Relaxed structures from a DFT study of Au on B's site at the B core of the 90° Shockley partial in BAs (F-43m)

They can include metastable forms and reference structures, such as a clean host or a free molecule. Learned potentials proposed many of the starting structures, and made any amorphous part.

The defect in the dipole's cell (As288AuB287), relaxed in r2SCAN:
576
Lattice="16.5858 -16.6472 0.0114 18.557 16.6472 -0.0169 0 0 13.5337" pbc="T T T"
As 17.333 -14.206 0.034
B 19.242 -13.493 0.035
As 13.288 -11.447 0.021
As 19.153 -11.421 0.023
B 15.24 -10.742 0.022
B 21.068 -10.697 0.018
As 9.282 -8.686 0.018
As 15.206 -8.661 0.014
As 21.04 -8.644 0.01
B 11.256 -7.969 0.004
B 17.162 -7.968 0.013
As 17.182 -5.892 0.009
As 22.988 -5.908 0
B 24.933 -5.253 0.014
B 7.262 -5.182 0.015
B 13.267 -5.182 0.003
B 19.144 -5.2 0.006
As 24.966 -3.203 0.019
As 7.2 -3.091 0.013
As 19.227 -3.127 0.003
B 3.222 -2.429 0.034
B 15.36 -2.42 0.001
As 32.366 -0.376 -0.004
As 15.567 -0.346 0.004
B 17.553 0.35 -0.001
As 17.787 2.423 0
As 30.001 2.371 0.019
As 6.477 2.514 0.021
B 25.823 3.004 0.019
B 19.779 3.118 0.001
B 31.941 3.124 0.017
As 25.847 5.124 0.008
As 14.079 5.242 -0.004
As 19.887 5.193 0.002
B 27.84 5.838 0.004
B 16.025 5.91 -0.002
B 21.871 5.874 0.006
As 10.25 7.987 -0.01
As 16.054 7.97 0.002
As 21.905 7.959 0.006
B 12.191 8.64 0.008
B 23.876 8.65 0.01
B 17.996 8.663 0.001
As 12.184 10.68 0.023
As 17.978 10.733 0.003
As 23.861 10.747 0.007
B 14.107 11.376 -0.005
B 19.917 11.433 0.005
As 19.843 13.508 0.009
B 15.947 14.179 -0.001
B 26.909 -2.583 0.087
As 3.003 -0.338 0.084
Au 11.214 0.322 0.078
B 1.005 0.355 0.05
B 6.737 0.443 0.11
As 27.203 -0.586 0.356
B 9.568 0.623 1.379
As 10.302 -3.027 1.617
As 29.48 -0.552 1.551
As 9.244 2.613 1.609
As 14.41 -14.218 1.719
B 16.336 -13.504 1.722
As 16.238 -11.432 1.713
As 22.036 -11.386 1.703
B 12.256 -10.789 1.71
B 18.172 -10.731 1.712
As 12.237 -8.678 1.702
As 18.138 -8.66 1.704
As 23.929 -8.638 1.68
B 8.29 -7.974 1.712
B 14.213 -7.977 1.706
B 20.078 -7.959 1.702
B 25.873 -7.995 1.693
As 25.874 -5.968 1.7
As 8.289 -5.851 1.704
As 14.233 -5.884 1.703
As 20.096 -5.896 1.697
B 27.806 -5.317 1.744
B 16.214 -5.199 1.701
B 22.045 -5.214 1.693
B 10.278 -5.141 1.661
As 4.249 -3.103 1.726
As 16.298 -3.119 1.7
As 22.113 -3.148 1.691
B 29.702 -2.577 1.694
B 24.065 -2.488 1.704
B 6.21 -2.366 1.74
B 12.381 -2.411 1.69
B 18.285 -2.427 1.694
As 18.476 -0.353 1.686
As 24.226 -0.405 1.669
B 20.472 0.341 1.667
B 33.237 0.344 1.698
B 14.653 0.363 1.698
As 14.877 2.44 1.691
As 20.738 2.41 1.686
As 3.638 2.457 1.721
B 28.872 2.975 1.704
B 16.849 3.123 1.69
B 22.776 3.074 1.688
B 5.51 3.207 1.711
B 11.148 3.297 1.697
As 28.828 5.112 1.696
As 16.959 5.198 1.692
As 22.855 5.164 1.694
As 11.19 5.318 1.699
B 24.858 5.827 1.711
B 13.135 5.93 1.693
B 18.924 5.89 1.693
B 7.357 5.98 1.653
As 24.876 7.947 1.702
As 13.155 7.973 1.7
As 18.964 7.967 1.695
B 15.088 8.657 1.695
B 20.924 8.661 1.696
As 15.072 10.713 1.697
As 20.911 10.745 1.698
B 16.994 11.418 1.695
B 22.867 11.454 1.7
As 16.921 13.486 1.693
B 18.833 14.198 1.699
As 18.623 16.29 1.71
As 27.801 -3.291 1.78
B 3.974 0.38 1.784
As 26.736 2.307 1.759
As 12.706 -0.361 1.87
As 6.052 -0.261 1.899
B 26.19 0.278 1.884
As 9.773 -0.266 3.204
B 9.381 -2.327 3.323
B 23.31 0.298 3.348
B 30.238 0.304 3.333
B 8.312 3.332 3.309
As 8.313 5.339 3.342
As 17.331 -14.207 3.414
B 19.239 -13.491 3.419
As 13.281 -11.456 3.401
As 19.15 -11.425 3.405
B 15.236 -10.75 3.401
B 21.067 -10.714 3.401
As 9.279 -8.692 3.401
As 15.205 -8.669 3.396
As 21.036 -8.659 3.393
B 11.25 -7.966 3.391
B 17.162 -7.973 3.394
B 22.966 -7.973 3.379
As 17.183 -5.897 3.389
As 22.972 -5.935 3.383
As 11.258 -5.85 3.377
B 24.913 -5.31 3.385
B 13.256 -5.188 3.402
B 19.143 -5.203 3.387
B 7.305 -5.123 3.406
As 24.929 -3.291 3.388
As 30.637 -3.203 3.41
As 13.319 -3.097 3.416
As 19.226 -3.131 3.382
As 7.287 -2.988 3.409
B 3.2 -2.434 3.41
B 15.34 -2.416 3.395
B 21.188 -2.443 3.38
As 21.354 -0.369 3.366
As 32.278 -0.385 3.356
As 2.974 -0.341 3.43
As 15.536 -0.339 3.423
B 0.996 0.355 3.405
B 17.552 0.353 3.394
As 17.789 2.424 3.382
As 23.713 2.359 3.408
As 29.965 2.377 3.381
As 12.008 2.474 3.377
As 6.451 2.571 3.425
B 13.961 3.138 3.384
B 19.784 3.116 3.378
B 31.925 3.111 3.384
As 25.841 5.12 3.427
As 14.056 5.207 3.385
As 19.89 5.194 3.382
B 27.838 5.83 3.396
B 16.007 5.89 3.383
B 21.877 5.876 3.384
B 10.241 5.985 3.385
As 10.249 8.007 3.387
As 16.044 7.956 3.385
As 21.912 7.968 3.386
B 12.194 8.643 3.396
B 17.988 8.655 3.386
B 23.889 8.666 3.39
As 12.188 10.675 3.413
As 17.971 10.727 3.387
As 23.884 10.777 3.389
B 14.101 11.389 3.395
B 19.909 11.426 3.388
As 19.83 13.501 3.388
B 15.938 14.181 3.382
B 26.829 -2.592 3.481
B 11.748 0.383 3.485
B 25.812 3.002 3.464
As 26.521 -0.585 3.74
B 6.917 0.579 3.746
B 8.535 0.574 4.522
As 24.243 -0.558 4.941
As 9.174 2.542 4.96
As 14.39 -14.223 5.098
B 16.323 -13.513 5.103
As 16.231 -11.44 5.096
As 22.029 -11.379 5.104
B 12.28 -10.759 5.093
B 18.167 -10.738 5.095
As 12.253 -8.666 5.082
As 18.133 -8.668 5.087
As 23.929 -8.635 5.074
B 8.288 -7.977 5.094
B 14.224 -7.975 5.087
B 20.071 -7.97 5.083
B 25.869 -7.977 5.087
As 8.288 -5.855 5.093
As 14.244 -5.892 5.083
As 20.088 -5.91 5.079
As 25.87 -5.949 5.092
B 27.807 -5.301 5.113
B 16.222 -5.201 5.079
B 22.03 -5.236 5.074
B 10.273 -5.141 5.076
As 27.793 -3.27 5.142
As 22.086 -3.186 5.071
As 4.221 -3.125 5.095
As 16.311 -3.123 5.077
As 10.289 -3.024 5.061
B 24.026 -2.572 5.067
B 29.656 -2.501 5.091
B 6.154 -2.371 5.098
B 12.336 -2.36 5.118
B 18.296 -2.427 5.074
As 18.491 -0.352 5.075
As 29.467 -0.41 5.075
B 20.47 0.346 5.062
B 33.213 0.341 5.066
B 3.838 0.372 5.139
B 14.572 0.37 5.134
As 26.979 2.342 5.149
As 14.879 2.438 5.082
As 20.727 2.417 5.074
As 3.628 2.462 5.105
B 16.854 3.121 5.073
B 22.747 3.095 5.077
B 28.95 3.078 5.098
B 5.506 3.223 5.115
B 11.117 3.188 5.061
As 11.17 5.247 5.064
As 16.959 5.196 5.075
As 22.846 5.177 5.08
As 28.877 5.164 5.085
B 13.117 5.905 5.076
B 18.925 5.887 5.075
B 24.845 5.851 5.096
B 7.357 5.979 5.051
As 13.146 7.955 5.083
As 18.962 7.963 5.077
As 24.871 7.958 5.086
B 15.083 8.644 5.077
B 20.922 8.654 5.078
As 15.071 10.7 5.079
As 20.904 10.736 5.078
B 16.991 11.419 5.078
B 22.856 11.439 5.08
As 16.921 13.492 5.078
B 18.836 14.199 5.08
As 18.627 16.29 5.075
As 5.785 -0.287 5.203
As 12.493 -0.265 5.255
B 27.502 0.3 5.275
As 8.646 -0.262 6.47
B 9.13 -2.331 6.681
As 21.427 -0.374 6.723
B 23.462 0.304 6.7
As 23.747 2.369 6.74
B 8.335 3.272 6.686
As 8.315 5.298 6.729
As 17.325 -14.207 6.8
B 19.233 -13.495 6.802
As 13.286 -11.452 6.788
As 19.148 -11.424 6.79
B 15.239 -10.749 6.788
B 21.061 -10.698 6.787
As 9.282 -8.688 6.787
As 15.208 -8.671 6.779
As 21.036 -8.646 6.779
B 11.257 -7.974 6.772
B 17.163 -7.972 6.778
B 22.968 -7.954 6.764
As 11.274 -5.868 6.755
As 17.186 -5.896 6.773
As 22.981 -5.912 6.769
B 24.923 -5.262 6.782
B 7.256 -5.176 6.784
B 13.269 -5.191 6.769
B 19.146 -5.202 6.771
As 24.958 -3.22 6.785
As 30.635 -3.209 6.773
As 7.187 -3.083 6.782
As 13.35 -3.105 6.764
As 19.232 -3.129 6.766
B 26.889 -2.59 6.849
B 3.213 -2.43 6.801
B 15.363 -2.421 6.764
B 21.201 -2.445 6.761
As 32.336 -0.375 6.771
As 2.983 -0.34 6.847
As 15.587 -0.344 6.768
B 30.382 0.292 6.764
B 0.986 0.353 6.812
B 17.567 0.351 6.757
As 17.793 2.423 6.765
As 29.991 2.365 6.79
As 6.482 2.494 6.793
As 12.06 2.557 6.782
B 25.822 3.009 6.79
B 19.782 3.118 6.766
B 31.933 3.119 6.784
B 13.997 3.181 6.765
As 25.847 5.126 6.778
As 14.074 5.231 6.768
As 19.888 5.193 6.768
B 27.84 5.836 6.774
B 16.018 5.906 6.766
B 21.872 5.873 6.773
B 10.243 5.957 6.752
As 10.249 7.988 6.758
As 16.051 7.967 6.769
As 21.904 7.959 6.773
B 12.19 8.644 6.774
B 17.993 8.662 6.768
B 23.875 8.65 6.778
As 12.182 10.682 6.789
As 17.975 10.733 6.77
As 23.858 10.747 6.775
B 14.102 11.386 6.764
B 19.913 11.432 6.772
As 19.837 13.507 6.776
B 15.939 14.183 6.768
B 6.72 0.397 6.883
B 11.598 0.57 7.035
As 27.124 -0.592 7.072
B 9.951 0.573 7.771
As 9.326 2.551 8.306
As 23.927 -8.637 8.447
B 10.284 -5.132 8.419
As 10.31 -3.013 8.36
B 12.397 -2.364 8.43
As 29.454 -0.524 8.404
As 18.502 -0.354 8.44
As 24.233 -0.403 8.446
B 20.492 0.341 8.428
B 11.178 3.314 8.444
B 7.354 5.981 8.416
As 14.409 -14.218 8.486
B 16.333 -13.504 8.49
As 16.238 -11.433 8.481
As 22.034 -11.389 8.467
B 12.257 -10.792 8.478
B 18.171 -10.731 8.479
As 12.239 -8.683 8.468
As 18.138 -8.66 8.472
B 8.292 -7.97 8.479
B 14.218 -7.987 8.468
B 20.077 -7.958 8.47
B 25.869 -7.99 8.458
As 25.871 -5.965 8.467
As 14.241 -5.9 8.459
As 20.097 -5.894 8.465
As 8.293 -5.844 8.468
B 27.803 -5.313 8.506
B 16.22 -5.204 8.463
B 22.044 -5.211 8.462
As 27.804 -3.288 8.539
As 4.243 -3.106 8.494
As 16.311 -3.124 8.458
As 22.116 -3.145 8.46
B 29.7 -2.554 8.473
B 24.068 -2.487 8.471
B 6.197 -2.367 8.51
B 18.296 -2.428 8.456
As 12.746 -0.288 8.462
B 33.24 0.344 8.466
B 14.71 0.365 8.463
As 26.741 2.303 8.522
As 14.904 2.442 8.453
As 20.745 2.411 8.451
As 3.634 2.456 8.486
B 28.874 2.969 8.476
B 16.865 3.128 8.457
B 22.78 3.075 8.455
B 5.507 3.202 8.466
As 28.829 5.107 8.467
As 16.965 5.2 8.457
As 22.858 5.165 8.461
As 11.203 5.319 8.454
B 24.86 5.829 8.48
B 13.141 5.943 8.457
B 18.927 5.893 8.459
As 24.878 7.949 8.469
As 13.159 7.979 8.465
As 18.965 7.968 8.461
B 15.09 8.662 8.46
B 20.924 8.662 8.463
As 15.072 10.718 8.462
As 20.91 10.745 8.465
B 16.994 11.422 8.461
B 22.864 11.454 8.468
As 16.92 13.49 8.46
B 18.832 14.2 8.466
As 18.622 16.291 8.476
B 26.193 0.279 8.642
B 3.954 0.377 8.553
As 6.012 -0.269 8.658
As 9.879 -0.237 9.793
B 8.337 3.296 10.022
B 22.968 -7.97 10.145
As 11.265 -5.847 10.132
B 13.267 -5.194 10.141
As 13.342 -3.113 10.13
B 15.362 -2.419 10.148
B 21.191 -2.44 10.149
B 9.414 -2.299 10.062
As 21.361 -0.366 10.137
As 32.319 -0.375 10.145
B 23.314 0.298 10.124
B 30.325 0.305 10.112
B 11.841 0.385 10.117
B 17.592 0.35 10.146
As 17.803 2.426 10.146
As 12.037 2.481 10.117
B 13.981 3.148 10.142
B 19.791 3.118 10.145
As 14.066 5.214 10.144
As 19.895 5.196 10.148
As 8.323 5.316 10.082
B 16.014 5.895 10.148
B 10.241 5.992 10.127
As 10.248 8.012 10.146
As 16.048 7.959 10.149
As 17.333 -14.205 10.182
B 19.24 -13.489 10.184
As 13.286 -11.453 10.169
As 19.151 -11.423 10.172
B 15.239 -10.747 10.17
B 21.068 -10.713 10.164
As 9.281 -8.691 10.167
As 15.207 -8.667 10.163
As 21.037 -8.657 10.159
B 11.252 -7.964 10.154
B 17.163 -7.971 10.162
As 17.185 -5.895 10.157
As 22.974 -5.93 10.152
B 24.916 -5.301 10.153
B 19.144 -5.2 10.156
B 7.313 -5.113 10.17
As 24.938 -3.279 10.158
As 30.644 -3.201 10.171
As 19.229 -3.128 10.151
As 7.305 -2.974 10.167
B 26.846 -2.597 10.242
B 3.202 -2.433 10.179
As 2.977 -0.34 10.202
As 15.609 -0.342 10.156
B 1.001 0.356 10.176
As 23.716 2.358 10.175
As 29.983 2.372 10.151
As 6.461 2.566 10.17
B 25.816 2.998 10.228
B 31.933 3.117 10.154
As 25.844 5.119 10.195
B 27.84 5.831 10.163
B 21.88 5.879 10.151
As 21.915 7.971 10.152
B 12.194 8.647 10.159
B 17.991 8.657 10.152
B 23.892 8.671 10.157
As 12.19 10.68 10.176
As 17.973 10.729 10.152
As 23.889 10.783 10.154
B 14.105 11.391 10.161
B 19.911 11.428 10.155
As 19.832 13.503 10.156
B 15.945 14.185 10.153
As 26.616 -0.592 10.477
B 6.921 0.568 10.46
B 8.576 0.594 11.124
As 24.26 -0.538 11.719
As 9.177 2.545 11.697
As 12.254 -8.66 11.848
As 23.934 -8.641 11.833
As 14.242 -5.883 11.843
As 20.089 -5.906 11.848
B 16.221 -5.198 11.847
B 22.032 -5.23 11.842
B 10.285 -5.133 11.831
As 22.092 -3.18 11.84
As 16.311 -3.121 11.843
As 10.323 -3.013 11.799
B 24.031 -2.553 11.835
B 12.398 -2.397 11.821
B 18.295 -2.425 11.843
As 18.493 -0.351 11.848
As 29.517 -0.407 11.824
As 12.684 -0.333 11.779
B 20.47 0.347 11.835
B 33.256 0.344 11.839
B 14.661 0.359 11.841
As 14.893 2.437 11.834
As 20.729 2.417 11.844
B 16.86 3.125 11.838
B 22.749 3.096 11.845
B 11.111 3.209 11.779
As 16.965 5.2 11.84
As 22.847 5.178 11.847
As 11.169 5.271 11.809
B 13.121 5.908 11.835
B 18.929 5.889 11.841
B 7.366 5.967 11.801
As 13.148 7.959 11.846
As 18.966 7.965 11.843
B 15.087 8.643 11.842
B 20.925 8.657 11.845
As 15.075 10.698 11.843
As 20.908 10.739 11.845
B 16.996 11.418 11.845
B 22.862 11.443 11.846
As 16.928 13.49 11.843
B 18.843 14.2 11.85
As 14.402 -14.221 11.867
B 16.331 -13.507 11.872
As 16.235 -11.435 11.865
As 22.034 -11.378 11.864
B 12.282 -10.754 11.859
B 18.17 -10.734 11.863
As 18.135 -8.664 11.856
B 8.291 -7.973 11.859
B 14.223 -7.967 11.853
B 20.073 -7.966 11.851
B 25.872 -7.977 11.85
As 25.874 -5.946 11.857
As 8.296 -5.85 11.854
B 27.812 -5.3 11.88
As 27.805 -3.268 11.907
As 4.231 -3.12 11.862
B 29.672 -2.503 11.853
B 6.174 -2.37 11.863
B 3.86 0.378 11.909
As 26.991 2.335 11.911
As 3.635 2.464 11.867
B 28.96 3.079 11.861
B 5.515 3.225 11.864
As 28.881 5.166 11.851
B 24.847 5.852 11.862
As 24.873 7.96 11.852
As 18.649 16.293 11.852
As 5.827 -0.282 11.957
B 27.56 0.298 12.035
As 8.733 -0.302 13.168
B 9.165 -2.365 13.448
B 8.335 3.272 13.443
B 22.976 -7.955 13.527
As 11.273 -5.86 13.521
As 30.646 -3.221 13.53
As 13.351 -3.095 13.527
B 21.197 -2.443 13.529
As 21.415 -0.372 13.499
B 23.445 0.301 13.465
B 30.423 0.3 13.499
As 23.744 2.366 13.508
As 12.042 2.693 13.515
B 13.998 3.184 13.521
As 8.317 5.3 13.489
B 10.246 5.953 13.515
